| crystal | system | theory | remark | harmonic wavenumber (intensity-weighted mean) [cm-1] |
|---|---|---|---|---|
| p(2×2) buckled-dimer reconstruction of clean Si(100) | band of the rock of CH3 bonded to N (mixed with the rock of CH3 bonded to C; rock of CH2 bonded to C and N; the higher in wavenumber of 2 such; 3 modes per cell) at the reacting site after the step Hf(NEtMe)4 → Hf(NEtMe)3* + NEtMe*, slab model with a cell area of 1.2 nm² | r²SCAN+rVV10 | the product may have lower forms | 1223 |